{"formula": "Sr4CaH10", "sg": "R-3m", "xc": "r²SCAN", "volume [Å³ per atom]": 16.0}
{"formula": "C18H12Fe2O7S", "sg": "P-1", "xc": "r²SCAN+rVV10", "energy above hull [meV/atom]": 300, "cohesive energy [eV/atom]": 5.28, "density [g/cm³]": 1.87}
{"formula": "AuPbSb", "sg": "P63mc, no. 186", "xc": "HSE", "calculated band gap with spin-orbit coupling [eV]": 0.00}
{"formula": "L10 TiGa", "sg": "P4/mmm", "xc": "r²SCAN", "states at the Fermi level per eV per atom of its element (Ti 3d)": 1.02, "states at the Fermi level per eV per atom of its element (Ga 4s)": 0.014, "states at the Fermi level per eV per atom of its element (Ga 4p)": 0.14}